{"formula": "Al2NiTa", "sg": "#119", "case": "(100) facet, 5.6 Å thick film", "xc": "LDA", "γ_surf [J/m²]": 2.2}
{"formula": "AgCu5Sn2", "sg": "#25", "case": "neutral vacant Sn site (Va_Sn) (site 2 of 2), 32 atoms per supercell, pure elements as reference", "xc": "r²SCAN", "formation enthalpy [eV]": 1.5}